crystal & space group & case & theory & remark & surface energy γ [J/m²] \\
\hline
Sc2AlN3 & #36 & (100) facet, t_film = 5.3 Å & PBEsol & - & 1.58 \\
Hf2Pd & I4/mmm & (100) surface, 8.2 Å film & r2SCAN+D3(BJ) & doubtful: it includes the strain energy of another functional's geometry & 2.54 \\
hexagonal Laves phase YOs2 & - & (10-10) facet, t_film = 4.5 Å & PBEsol & - & 2.35 \\
hexagonal close-packed lithium metal & - & (0001) facet, t_film = 5.0 Å & revPBE & doubtful: it includes the strain energy of another functional's geometry & 0.51 \\
CaMnZn2 & P4/nmm & (100) surface, 6.1 Å film & MACE-MPA-0 (machine-learned potential) & - & 0.59 \\
SrFCl & #194 & (11-20) facet, t_film = 4.1 Å & PBEsol & - & 0.43 \\
BaCoNiAs2 & #119 & (100) facet, t_film = 5.9 Å & PBEsol & - & 0.95 \\
Hf2ZrCN2 & #107 & (110) facet, t_film = 9.1 Å & PBEsol & - & 1.73 \\
hcp lanthanum & #194 & (10-10) facet, t_film = 9.5 Å & r2SCAN & doubtful: it includes the strain energy of another functional's geometry & 0.79 \\
HfRhGa & #189 & (10-10) facet, t_film = 12.5 Å & PET-OMAD-S (machine-learned potential) & - & 1.99 \\
α-cristobalite-like carbon dioxide & - & (100) facet, t_film = 8.2 Å & LAK & doubtful: it includes the strain energy of another functional's geometry & -0.36 \\
TiTaO4 & #109 & (110) facet, t_film = 7.1 Å & PBE & - & 0.82 \\